Calculated properties

ordered Mg0.2Cd0.8Te (I-4) by PBEsol+D3(BJ) (remark: doubtful: it includes the strain energy of another functional's geometry) => formation energy per atom -0.4 eV/atom
ZnGaAl (F-43m) by r²SCAN+rVV10 => formation energy per atom 0.0 eV/atom
Lu3HfPd4 (Cm) by MACE-MPA-0 (machine-learned potential) => formation energy per atom -0.9 eV/atom
fluorite-type strontium chloride (Fm-3m) by DFT-LDA (remark: doubtful: it includes the strain energy of another functional's geometry) => formation energy per atom -2.7 eV/atom [expt.: formation enthalpy -198.1 kcal/mol (single crystal, 298 K)]
Ta5Ru3 (P4/mmm) by r2SCAN meta-GGA => formation energy per atom -0.3 eV/atom
In3PAsSb (P3m1) by optPBE-vdW => formation energy per atom -0.1 eV/atom
PbGe8C (R3m) by DFT-LDA => formation energy per atom 0.4 eV/atom
IrCu3Ag2 (P-3m1) by MACE-MPA-0 (machine-learned potential) => formation energy per atom 0.1 eV/atom
CuHg2AlS4 (I-42m) by HSE06 hybrid DFT => formation energy per atom -0.6 eV/atom
Ca4PSbBr2 (P2/m) by r2SCAN meta-GGA => formation energy per atom -1.7 eV/atom
CdPb3Se3Te (R3m) by DFT-LDA => formation energy per atom -0.3 eV/atom
IrAgCuGa (F-43m) by HSE06 hybrid DFT => formation energy per atom -0.1 eV/atom
BaPb2MgO (P4/mmm) by DFT-LDA => formation energy per atom -0.8 eV/atom
In2GeS (R-3m) by PET-OMat-S (machine-learned potential) => formation energy per atom -0.1 eV/atom
Mn3Pt (Pm-3m) by RPA@PBEsol (remark: doubtful: it includes the strain energy of another functional's geometry) => formation energy per atom -0.1 eV/atom
CaCu2 (Imma) by DFT-LDA (remark: doubtful: it includes the strain energy of another functional's geometry) => formation energy per atom -0.1 eV/atom